Computed values

Si(OH)3(CH3) + H3PO4 reaction leading to CH4 + Si(OH)3(OP(O)(OH)2) in an aqueous medium, 1 molar in pure water, molecules treated as undissociated, explicit solvent omitted
functional: PBE0-D3(BJ)/SMD//B3LYP-D4
remark: checked against only a few measurements
G(products) − G(reactants) at 25 °C: -86.7 kJ/mol

aqueous H2O2 + V(O)(OH)2(OV(O)(OH)2) reaction that gives V(O)(OH)3 + V(O)(OH)2(OOH), 1 molar in pure water, molecules treated as undissociated, explicit solvent omitted
functional: PBE0-D3(BJ)/SMD//B3LYP-D4
remark: checked against only a few measurements
G(products) − G(reactants) at 25 °C: 9.0 kJ/mol

aqueous-phase conversion of H2SO4 and Sn(OH)3(OSn(OH)3) to Sn(OH)3(OS(O)2(OH)) and Sn(OH)4, 1 molar in pure water, molecules treated as undissociated, explicit solvent omitted
functional: r2SCAN-D4/SMD//B3LYP-D4
remark: checked against only a few measurements
G(products) − G(reactants) at 25 °C: -21.8 kJ/mol

conversion of HF and Ge(SiH3)(OSiH3)3 to GeF(OSiH3)3 and SiH4 in an aqueous medium, 1 molar in pure water, molecules treated as undissociated, explicit solvent omitted
functional: ωB97M-V/SMD//B3LYP-D4
remark: checked against only a few measurements; the continuum hydrates HF too weakly
G(products) − G(reactants) at 25 °C: -37.3 kJ/mol
electronic energy change of the reaction: -23.6 kJ/mol

the aqueous reaction HF + H8O6Si4 (SMILES O[Si]1(O)O[SiH2]O[SiH2]O[SiH2]O1) → SiF(OH)2(OSiH2OSiH2OSiH2OH), undissociated molecules at 1 mol/L in pure water, no explicit solvent
functional: ωB97M-V/SMD//B3LYP-D4
remark: checked against only a few measurements; the continuum hydrates HF too weakly
G(products) − G(reactants) at 25 °C: -5.7 kJ/mol
electronic energy change of the reaction: -48.8 kJ/mol

aqueous HCl + Si(OH)3(OB(OH)2) reaction that gives BCl(OH)2 + Si(OH)4, 1 molar in pure water, molecules treated as undissociated, explicit solvent omitted
functional: DLPNO-CCSD(T)/CBS//B3LYP-D4 plus ωB97M-V/SMD solvation
remark: checked against only a few measurements
G(products) − G(reactants) at 25 °C: 25.6 kJ/mol

conversion of CH3C(O)OOH and GeH3(GeH3) to CH3COOH and GeH3(OGeH3) in an aqueous medium, 1 molar in pure water, molecules treated as undissociated, explicit solvent omitted
functional: PBE0-D3(BJ)/SMD//B3LYP-D4
remark: checked against only a few measurements
G(products) − G(reactants) at 25 °C: -331.4 kJ/mol

the aqueous reaction H2O2 + GeH(GeH3)2(SiH3) → H2O + GeH(GeH3)2(OSiH3), undissociated molecules at 1 mol/L in pure water, no explicit solvent
functional: r2SCAN-D4/SMD//B3LYP-D4
remark: checked against only a few measurements
G(products) − G(reactants) at 25 °C: -404.8 kJ/mol

aqueous reaction [PH(O)2(OCH2CH3)]⁻ + H2O → CH3CH2OH + [PH(O)2(OH)]⁻, 1 molar in pure water, molecules treated as undissociated, explicit solvent omitted
functional: r2SCAN-D4/SMD//B3LYP-D4
remark: checked against only a few measurements
G(products) − G(reactants) at 25 °C: -3.6 kJ/mol

the aqueous reaction HF + SiH(SiH3)3 → SiHF(SiH3)2 + SiH4, undissociated molecules at 1 mol/L in pure water, no explicit solvent
functional: ωB97M-V/SMD//B3LYP-D4
remark: checked against only a few measurements; the continuum hydrates HF too weakly
G(products) − G(reactants) at 25 °C: -92.4 kJ/mol
electronic energy change of the reaction: -83.6 kJ/mol

reaction between H2SO4 and SiF2(OH)(OSiH3) in aqueous solution giving SiF2(OH)(OS(O)2(OH)) and SiH3(OH), 1 molar in pure water, molecules treated as undissociated, explicit solvent omitted
functional: ωB97M-V/SMD//B3LYP-D4
remark: checked against only a few measurements
G(products) − G(reactants) at 25 °C: 39.0 kJ/mol
electronic energy change of the reaction: 38.7 kJ/mol

the aqueous reaction H2O + SiF2(OH)(OSiF3) → SiF3(OH) + SiF2(OH)2, undissociated molecules at 1 mol/L in pure water, no explicit solvent
functional: DLPNO-CCSD(T)/CBS//B3LYP-D4 plus ωB97M-V/SMD solvation
remark: checked against only a few measurements
G(products) − G(reactants) at 25 °C: -7.4 kJ/mol

conversion of H2O and SiF(OH)3 to HF and Si(OH)4 in an aqueous medium, 1 molar in pure water, molecules treated as undissociated, explicit solvent omitted
functional: LC-ωPBE-D3(BJ)/SMD//B3LYP-D4
remark: checked against only a few measurements; the continuum hydrates HF too weakly
G(products) − G(reactants) at 25 °C: 33.0 kJ/mol

the aqueous reaction Si(CH3)3(OSi(OH)3) + H2O → Si(OH)(CH3)3 + Si(OH)4, undissociated molecules at 1 mol/L in pure water, no explicit solvent
functional: ωB97M-V/C-PCM//B3LYP-D4
remark: checked against only a few measurements
G(products) − G(reactants) at 25 °C: 5.8 kJ/mol

the aqueous reaction Si(OH)2(OSiH3)(CH2CH2CH2NH2) + H2O → Si(OH)3(CH2CH2CH2NH2) + SiH3(OH), undissociated molecules at 1 mol/L in pure water, no explicit solvent
functional: ωB97M-V/C-PCM//B3LYP-D4
remark: checked against only a few measurements
G(products) − G(reactants) at 25 °C: 8.6 kJ/mol

conversion of SiH2(NH2)(NHSiH3) and H3PO4 to P(O)(OH)2(OSiH2NH2) and SiH3(NH2) in an aqueous medium, 1 molar in pure water, molecules treated as undissociated, explicit solvent omitted
functional: PBE0-D3(BJ)/SMD//B3LYP-D4
remark: checked against only a few measurements
G(products) − G(reactants) at 25 °C: -43.1 kJ/mol